Calculated properties

SnCu2Br6 (R-3) by HSE06+D3 -> calculated smallest valence-to-conduction band gap at the same k-point 1.635 eV
AuCu3 (P63/mmc) by DFT-HSE06 -> calculated E_gap 0.00 eV [experiment: AuCu3 (phase not stated): band gap 0 eV (metallic, no gap)]
GaCrIr2O8 (Immm) by PBEsol+SOC (remark: doubtful: the run may have ended in a false, metastable or unconverged electronic or spin state) -> magnetization M 0.00 μB/atom
Ga2La3 (I4/mmm), +3% (001) biaxial strain, out-of-plane dimension fixed by DFT-PBEsol (remark: without LO-TO splitting) -> top zone-centre optical mode 118 cm-1